WC predicts that neutral antisite Ag on the Li sublattice (next to 8 Li) in Li3Ag (space group Fm-3m) (supercell of 32 atoms, under lithium-rich conditions) (remark: doubtful: it includes the strain energy of another functional's geometry) has a formation energy of 0.3 eV.